DFT results

sinoite (disilicon dinitride oxide), V$_{N}$ defect, charge +2, spin 1/2, about C1 symmetry, nucleus: N with 3 Si at 1.68 to 1.75 Å, 3.21 Å from the atom with the most spin by HSE06 (remark: this charge is never the stable one) => ¹⁴N isotropic hyperfine coupling constant 10.9 MHz, b(¹⁴N) in A∥ = a + 2b 5.01 MHz, ¹⁴N NQCC -1.76 MHz, nuclear quadrupole coupling asymmetry η 0.32, net spin within the atom's Voronoi cell 0.090 electrons, s contribution to the site's PAW-sphere spin magnetisation 0.005 electrons
oxidation of the Ga–As bond in the GaAs cluster model GaCl$_{2}$(H$_{2}$O)-AsH$_{2}$ by Br$_{2}$ in aqueous solution, 3 extra explicit H2O, [etchant] = 1 M, multistep oxidation pathway by ωB97M-V/C-PCM//B3LYP-D4 (remark: this method missed its lab check; includes the metal's uptake of water; the metal may hold too few waters) => Gibbs free energy of association of the separated reactants into the reactant complex at 25 °C 1.8 kJ/mol, Gibbs energy of the first transition state relative to the separated reactants (As-Br forms and Br-Br breaks, 25 °C) 2.7 kJ/mol, Gibbs energy of the first intermediate relative to the separated reactants (with the bond whole and no new group other than water on the metal after the oxidant has split, 25 °C) -95.9 kJ/mol, Gibbs energy of the second transition state relative to the separated reactants (As-O forms, As-Br breaks and H transfer, 25 °C) 2.1 kJ/mol, Gibbs energy of the second intermediate relative to the separated reactants (with the bond whole and no new group other than water on the metal after the oxidant has split, 25 °C) -88.3 kJ/mol, Gibbs energy of the third intermediate relative to the separated reactants (with the bond whole and no new group other than water on the metal after the oxidant has split, 25 °C) -115.9 kJ/mol
SiO$_{2}$/Si$_{0.75}$Ge$_{0.25}$(110) strained to Si, Si dangling bond (backed by three Si, a centre of the Pb family) near the interface, 1.0 Å deep in Si$_{0.75}$Ge$_{0.25}$, measured from interface 1 by HISS (remark: one site in one model; one charge is only metastable; the same calculation in HSE06 failed its lab check on Si and SiC) => thermodynamic charge transition level ε(+1/0) referenced to the Si$_{0.75}$Ge$_{0.25}$ valence band maximum -0.10 eV
bare wz-ZnO(10$\bar{1}$0), ligand transfer O* + SF4 → O-SF3* + F*, which hands F to a top Zn atom (originally bonded to 3 O), A = 1.34 nm² per surface cell by r2SCAN+rVV10 => length of the newly formed F-Zn bond in the product 2.13 Å, length of the newly formed S-O bond in the product 1.72 Å
polar orthorhombic (Pca21) ZrO2 with S on 6.25% of the anion sites, no external stress, supercell composition Zr$_{32}$O$_{60}$S$_{4}$ by PBEsol (remark: not checked against measurements) => B$_{H}$ 191 GPa, G$_{H}$ 80 GPa
bare (110) face of tungsten, MoO2Cl2 adsorbed on a full inhibitor layer of pyridine (bound by pyridine → C5H4N* + ½ H2; 4.7 per nm²), less one molecule per cell,, slab cell with a surface area of 1.48 nm² by transition-state theory on optB88-vdW//r2SCAN+rVV10 (remark: not checked against measurements; it binds more strongly between the inhibitors; the adsorbed precursor has a lower state, perhaps behind a barrier; the inhibitors move aside, over an unknown barrier; with estimated vibrations) => Arrhenius activation energy of molecular desorption at 400 °C 1.92 eV, log10 k$_{des}$ (k$_{des}$ in s⁻¹) for desorption of the intact molecule at 250 °C -0.5, log10 k$_{des}$ (k$_{des}$ in s⁻¹) for desorption of the intact molecule at 400 °C 3.6, log10 k$_{des}$ (k$_{des}$ in s⁻¹) for desorption of the intact molecule at 550 °C 6.2
Cl on O's site in amorphous In-Ga-Zn oxide (In:Ga:Zn = 1:3:2), at an O site originally bonded to Ga at 1.82 Å, Ga at 1.88 Å, Zn at 1.94 Å, Fermi level at the conduction band minimum, against ½Cl2 and ½O2 by HSE06 (relaxed in HSE06) (remark: a learned potential made the glass; not checked against measurements; one site in one model) => formation energy of the defect in the +1 charge state 2.36 eV
vacancy-compensated Nd-doped HfO$_{2}$ in the antipolar Pbca structure, 18.8% Nd on cation sites, 4.69% V_O on O sites, no applied stress, one SQS realization with cell contents Hf$_{26}$Nd$_{6}$O$_{61}$ by r²SCAN (remark: not checked against measurements; the antipolar phase is strongly distorted) => shortest pseudocubic lattice parameter 5.135 Å, intermediate pseudo-cubic cell parameter 5.177 Å, longest edge of the pseudocubic cell 5.260 Å